Mn4GaGe3 (R3); DFT (PBEsol); net magnetic moment: 0.81 μB/atom
Cr$_3$NbHf$_2$N$_6$ (#156), under an applied pressure of 5 GPa; rMGGAC; density of states within about 0.4 eV of the Fermi level: 0.221 states/eV per atom; spin polarisation near the Fermi level: -27.31 %; largest spin moment on one atom: 2.605 μB
NaIrF$_6$ (#166); DFT (r2SCAN); largest spin moment on one atom: 1.307 μB
C$_4$H$_{12}$Br$_6$O$_4$Ta$_2$ (#2), -4.5% biaxial (001) strain at constant perpendicular cell length; DD-RSH-CAM; calculated band gap: 4.89 eV
Au$_6$NiBi (#123); hybrid DFT (HSE06); density of states within about 0.2 eV of the Fermi level: 0.277 states/eV per atom; shear modulus (Hill average): 14.64 GPa; Young's modulus (Hill average): 42.25 GPa; elastic constant C11: 137.9 GPa; elastic constant C12: 115.1 GPa; elastic constant C13: 115.5 GPa
MnTeS$_2$ (#166); PBEsol+SOC; net magnetic moment: 0.51 μB/atom
C$_{14}$H$_{24}$Si$_2$ (#12); r²SCAN+D3(BJ) (remark: doubtful); hole mass (harmonic mean over directions): 2.813 m_e
IrCu$_2$Ni (#139), -2.4% biaxial strain parallel to (100); N12; density of states within about 0.2 eV of the Fermi level: 1.532 states/eV per atom; mean Fermi velocity: 1.752 10⁵ m/s; spin polarisation near the Fermi level: -27.14 %; largest spin moment on one atom: 0.255 μB